First-principles data

luzonite Ga3AlAs4, selenium on the arsenic site, an ordered alloy, with the pure elements as reservoirs; r2SCAN with HSE06 band edges (remark: not checked against measurements); defect formation energy with EF halfway between the VBM and CBM -0.14 eV; equilibrium charge state for a mid-gap Fermi level 1 e
cubic ZnTe, palladium on the zinc site, with the pure elements as reservoirs; r2SCAN+rVV10 with HSE06 band edges (remark: not checked against measurements); defect formation energy with EF halfway between the VBM and CBM 1.52 eV; equilibrium charge state for a mid-gap Fermi level -1 e
Al8SbAs7 (F-43m, No. 216), chromium on the aluminum site, an ordered alloy, on the 16e site with 3 As + 1 Sb neighbours at a mean 2.49 Å, with the pure elements as reservoirs; r2SCAN with HSE06 band edges (remark: not checked against measurements); defect formation energy with EF halfway between the VBM and CBM 1.72 eV; equilibrium charge state for a mid-gap Fermi level 0.00 e
normal spinel MgAl2O4, silver on the magnesium site, with the pure elements as reservoirs; rev-vdW-DF2 with HSE06 band edges (remark: not checked against measurements); defect formation energy with EF halfway between the VBM and CBM 6.80 eV; equilibrium charge state for a mid-gap Fermi level -1 e